- a free-standing (100) film of 5 cation layers cut from monoclinic (P21/c) Hf0.5Zr0.5O2, Hf and Zr in alternate planes, bare: HSE06 on r²SCAN+rVV10 geometries (remark: not checked against measurements; the k-mesh can miss a band edge) ionisation energy on the higher-vacuum-level side 8.20 eV, depth of the valence band maximum below the lower of the two surface vacuum levels 7.95 eV, electron affinity Eea of the termination with the higher vacuum energy 3.11 eV, lower-vacuum-level-side electron affinity 2.85 eV, calculated band-gap energy (counting any surface states) 5.10 eV
- Cu substituting for Ru in amorphous Ru50Ti50, arithmetic mean over sites: DFT (r2SCAN) (remark: not checked against measurements; a learned potential made the glass) substitution energy with bulk Cu and bulk Ru as reference states 0.51 eV